Calculations on MgGeO3 [R32, #155] (+1.6% biaxial strain parallel to (11-20)) with DFT (PBE) yield an E_strained − E_unstrained of 4.811 meV/atom and an avg. in-plane stress (+ = tension) of 4.998 GPa.
With MACE-MPA-0 (machine-learned potential), we obtain for the platinum palladium silicide PtPdSi [P3m1, #156] (strained +3% in shear between [1-100] and [0001]) an E_strained − E_unstrained of 3.408 meV/atom and a shearing stress of 2.340 GPa.
Calculations on CdZnSSe [P3m1, #156] (biaxially strained by +1% in the (0001) plane, cell otherwise fixed) with PET-OMat-S (machine-learned potential) yield an E_strained − E_unstrained of 1.848 meV/atom and an avg. in-plane stress (+ = tension) of 1.163 GPa.
Calculations on Mg2ZnO3 [P-3m1] (-1.5% uniaxial strain along [0001]) with PET-OMat-S (machine-learned potential) yield an E_strained − E_unstrained of 1.972 meV/atom and a uniaxial stress σ (positive in tension) of -4.223 GPa.